First-principles data

tetragonal barium cadmium arsenide (Ba₂CdAs₂) [P-4m2] was studied in DFT-PBE, where its magnetic moment equals 0.00 μB per atom.
trigonal titanium cadmium nitride (Ti₂Cd₄N) [P-3m1] was studied in DFT-r2SCAN, where its magnetic moment equals 0.00 μB per atom.
monoclinic AgV₂SbO₈ [C2/m] was studied in DFT (LDA), where its magnetic moment equals 0.00 μB per atom.
cubic LuTaOs₂ intermetallic [Fm-3m] was studied in DFT-r2SCAN, where its magnetic moment equals 0.00 μB per atom.